{"compound": "PdPt5B2", "space_group": "Immm", "system": "on the lattice of PdNi5B2", "method": "PBEsol", "calculated electronic band gap [eV]": 0.0}